Ag2Cu2La3 (C2/m); DFT (r2SCAN); elastic constant (C46) 1.0 GPa
Tutton's salt Cs2Mg(SO4)2·6H2O; DFT (r2SCAN); elastic constant (C44) 8.6 GPa; elastic constant (C55) 13.4 GPa; elastic constant (C66) 5.2 GPa; elastic constant (C15) -5.5 GPa; elastic constant (C25) 1.5 GPa; elastic constant (C35) -3.8 GPa
F6InTa (Fm-3m); DFT (r2SCAN); elastic constant (C11) 29.5 GPa; elastic constant (C12) 6.3 GPa; elastic constant (C44) 0.2 GPa
HfZr2 (P-62m); DFT (r2SCAN); elastic constant (C11) 166 GPa; elastic constant (C12) 67.5 GPa; elastic constant (C13) 64.1 GPa; elastic constant (C33) 181 GPa; elastic constant (C44) 42.4 GPa
Ag5BiPd6 (Immm); DFT (r2SCAN); elastic constant (C11) 174 GPa; elastic constant (C12) 121 GPa; elastic constant (C13) 92.0 GPa; elastic constant (C22) 150 GPa; elastic constant (C23) 127 GPa; elastic constant (C33) 173 GPa
C26H28O2S4 (P-1); r²SCAN+rVV10; elastic constant (C45) 4.9 GPa; elastic constant (C46) -3.4 GPa; elastic constant (C56) -3.4 GPa
AlPS4 (I-4); DFT (r2SCAN); elastic constant (C16) 1.8 GPa
Au2Sc2Sn (P4/mbm); DFT (r2SCAN); elastic constant (C11) 159 GPa; elastic constant (C12) 90.5 GPa; elastic constant (C13) 78.5 GPa; elastic constant (C33) 138 GPa; elastic constant (C44) 56.7 GPa; elastic constant (C66) 49.7 GPa